Task: estimate the r²SCAN+rVV10 result for the band of the rock of CH3 bonded to N (mixed with the rock of CH3 bonded to C; the higher in wavenumber of 2 such; 3 modes per cell) at the reacting site after the step O-H* + Hf(NEtMe)4 → O-Hf(NEtMe)3* + HNEtMe on fully passivated Si(100)-2×1 with one OH on each dimer atom along one side of the row and one H on each along the other (1.2 nm² supercell) (remark: the product may have lower forms).
Answer: lower end of the band's harmonic frequency range 1226 cm⁻¹, harmonic vibrational frequency of the band's highest mode 1255 cm⁻¹, harmonic vibrational wavenumber for light polarised along the surface normal 1254 cm⁻¹ and ν̃_harm for in-plane polarised light 1244 cm⁻¹

Q: What does r²SCAN+rVV10 give for the band of the bend of CH bonded to two C and Hf (the 5th highest in wavenumber of 5 such; 3 modes per cell) at the reacting site before the step O-H* + O-Hf(C5H5)(NMe2)2* → (O)2Hf(C5H5)(NMe2)* + HNMe2 (earlier: HfCp(NMe2)3 binds at O-H and loses NMe2 as HNMe2) on SiO2 (amorphous, surface OH: 4.1 nm⁻²) (1.5 nm² supercell) (remark: such values missed their lab check in r2SCAN+rVV10; one small patch, and a learned potential made the glass)?
A: The lower end of the band's harmonic frequency range is 812 cm⁻¹ and the harmonic vibrational frequency of the band's highest mode is 827 cm⁻¹.